Q: What does DFT-PBEsol give for AlGa₃P₄ [P3m1, trigonal]?
A: The wavenumber of the lowest-lying optical phonon at the Brillouin zone centre (negative if imaginary) is 61.14 cm^-1, the average ε∞ is 9.914 and the zero-frequency electronic refractive index (directional average) is 3.149.

Task: estimate the rev-vdW-DF2 result for 3R-MoSe₂ ((0001) biaxial strain, ε∥ = +1.5%, ε⊥ = 0).
Answer: wavenumber of the lowest-lying optical phonon at the Brillouin zone centre (negative if imaginary) 160.5 cm^-1

Task: estimate the revPBE+D3(BJ) result for Cd₂SeTe [R3m, rhombohedral] (+2% (0001) biaxial strain).
Answer: wavenumber of the lowest-lying optical phonon at the Brillouin zone centre (negative if imaginary) 27.04 cm^-1

Task: estimate the MACE-MPA-0 (machine-learned potential) result for Pt3Pd5Si4 [P3m1].
Answer: wavenumber of the lowest-lying optical phonon at the Brillouin zone centre (negative if imaginary) 56.29 cm^-1